HSE06 predicts that Cd replacing Ga paired with Mn replacing Ga in hexagonal GaN (charge -1, spin 2, about Cs symmetry, nucleus: Ga with 4 N at 1.91 to 1.95 Å, 3.21 Å from the atom with the most spin, mean of 2 alike) (remark: the isotropic part lacks core polarization) has a smallest-magnitude principal value of the ⁶⁹Ga hyperfine tensor of 9.32 MHz, an intermediate-magnitude principal value of the ⁶⁹Ga hyperfine tensor of 10.1 MHz and a ⁶⁹Ga principal hyperfine coupling constant (largest in magnitude) of 11.9 MHz. HSE06 predicts that Ti on Ga's site in zinc-blende GaAs (F-43m) (charge 0, spin 1/2, about D2d symmetry, nucleus: Ga with 4 As at 2.45 to 2.46 Å, 4.04 Å from the atom with the most spin, mean of 8 alike) (remark: the isotropic part lacks core polarization) has a smallest-magnitude principal value of the ⁶⁹Ga hyperfine tensor of 47.9 MHz, an intermediate-magnitude principal value of the ⁶⁹Ga hyperfine tensor of 48.1 MHz and a ⁶⁹Ga principal hyperfine coupling constant (largest in magnitude) of 53.3 MHz. HSE06 predicts that Ca on Ga's site next to In on Ga's site in beta-Ga2O3 (C2/m) (charge 0, spin 1/2, on the Ga site with 6 O at a mean 2.00 Å and the Ga site with 6 O at a mean 2.00 Å, about C1 symmetry, nucleus: Ga with 4 O at 1.81 to 1.90 Å, 1.9 Å from the atom with the most spin) (remark: the isotropic part lacks core polarization) has a smallest-magnitude principal value of the ⁶⁹Ga hyperfine tensor of -70.7 MHz, an intermediate-magnitude principal value of the ⁶⁹Ga hyperfine tensor of -75.6 MHz and a ⁶⁹Ga principal hyperfine coupling constant (largest in magnitude) of -77.7 MHz. HSE06 gives a vacant P site paired with H at an interstitial site in zinc blende GaP (F-43m) (charge +1, spin 1/2, about Cs symmetry, nucleus: Ga with 4 P at 2.36 Å, 3.86 Å from the atom with the most spin) (remark: this charge is never the stable one; the isotropic part lacks core polarization) a smallest-magnitude principal value of the ⁶⁹Ga hyperfine tensor of 81.6 MHz, an intermediate-magnitude principal value of the ⁶⁹Ga hyperfine tensor of 83.3 MHz and a ⁶⁹Ga principal hyperfine coupling constant (largest in magnitude) of 98.4 MHz. HSE06 predicts that Mg replacing Zn paired with W replacing In in InGaZnO4 (P2/m) (Ga and Zn ordered in rows, charge +2, spin 1/2, on the In site with 6 O at a mean 2.19 Å, about C1 symmetry, nucleus: Ga with 5 O at 1.85 to 2.11 Å, 3.63 Å from the atom with the most spin) (remark: sensitive to the k-mesh; the isotropic part lacks core polarization) has a smallest-magnitude principal value of the ⁶⁹Ga hyperfine tensor of 26.2 MHz, an intermediate-magnitude principal value of the ⁶⁹Ga hyperfine tensor of 26.3 MHz and a ⁶⁹Ga principal hyperfine coupling constant (largest in magnitude) of 30.5 MHz.